| Crystal | Theory | Shortest bond from adsorbate C to surface Rh [Å] | Shortest bond from adsorbate O to surface Rh [Å] | Longest C-C bond length within the adsorbate [Å] | C-O bond length within the adsorbate [Å] |
|---|---|---|---|---|---|
| adsorbed CHCHCCHCHCO on Rh(100) | rev-vdW-DF2 | 1.98 | 2.18 | 1.45 | 1.34 |